Calculated properties

Task: estimate the r²SCAN result for antipolar orthorhombic (Pbca) HfO2 with Si on 12.5% of the cation sites, with the dopants clustered on neighbouring sites (unstrained Hf28Si4O64 supercell) (remark: not checked against measurements; the monoclinic phase is strongly distorted).
Answer: ΔE vs. monoclinic (P2_1/c) 109.6 meV per formula unit